isolated (10-11)-oriented La<sub>2</sub>O<sub>3</sub> film with 6 cation layers, taken from the hexagonal P-3m1 structure, indexed on a 3.9 × 3.9 × 6.1 Å cell, 2×1 cell, with 3 HF taken up on each face per 55 Å² cell by LDA on r²SCAN+rVV10 geometries (remark: not checked against measurements; sensitive to the arrangement of H) => vacuum-level difference ΔE<sub>vac</sub> between the two sides (absolute value) 0.01 eV
a free-standing (-111) film of 3 cation layers cut from monoclinic (P21/c) HfO2, with 4 H2O taken up on each face per 44 Å² cell by LDA on r²SCAN+rVV10 geometries (remark: not checked against measurements; some molecules are loosely bound and turn easily; sensitive to the arrangement of H) => vacuum-level difference ΔE<sub>vac</sub> between the two sides (absolute value) 0.00 eV
T-phase (P42/nmc) Hf<sub>0.5</sub>Zr<sub>0.5</sub>O<sub>2</sub> (101) film with 6 layers of metal ions and vacuum on both sides, indexed on a 3.6 × 3.6 × 5.2 Å cell, Hf and Zr in alternate planes, with 2 H2O taken up on each face per 45 Å² cell by PBEsol on r²SCAN+rVV10 geometries (remark: not checked against measurements; sensitive to the arrangement of H) => vacuum-level difference ΔE<sub>vac</sub> between the two sides (absolute value) 0.28 eV